Simulation summary

When monoclinic Sr$_3$Si$_2$As$_4$ in C2/c, No. 15 is calculated with LAK, the E$_f$ is -0.91 eV atom⁻¹.
When Sn2Ge2SeTe3 in Pm (+0.5% biaxial strain in the (001) plane) is calculated with PBE0@PBE, the calculated min. direct gap is 1.518 eV.
When orthorhombic InGaAlN$_3$ in Cmc2$_1$, No. 36 (+0.5% (010) biaxial strain) is calculated with HSE06@PBE, the calculated min. direct gap is 2.557 eV.
We ran DFT-r2SCAN on Sr2SnPbO6 in Fm-3m and found that its E$_f$ is -2.15 eV atom⁻¹.
We ran PBEsol+D3(BJ) on orthorhombic Ga$_5$AlP$_6$ in C222, No. 21 (+2.4% (001) biaxial strain) and found that its harmonic average of the effective mass of holes over crystal directions is 0.225 m_e, its strain energy is 9.286 meV per atom and its average in-plane stress (tensile positive) is 3.046 GPa.
When ThSb2 in P4/nmm (-0.75% biaxial strain in the (110) plane) is calculated with PET-OMat-S (machine-learned potential), the lowest ω$_{opt}$(Γ) (< 0 if imaginary) is 46.08 cm-1.
We ran SevenNet-l3i5 (machine-learned potential) on tetragonal Zr$_2$CN in P4/mmm, No. 123 (-1.2% (001) biaxial strain) and found that its mean atomic volume is 12.6 Å3/atom.
We ran DFT-PBE on NiMn2Se4 in Fd-3m (+0.75% uniaxial strain along [001]) (remark: doubtful) and found that its density of electronic states g(E) within roughly 0.4 eV on either side of the Fermi level is 0.557 states/eV per atom, its spin polarization around the Fermi energy is 23.67 %, its highest spin magnetic moment among all atomic sites is 3.208 Bohr magnetons, its strain energy is 0.191 meV per atom and its σ$_{uniaxial}$ (tensile > 0) is 0.563 GPa.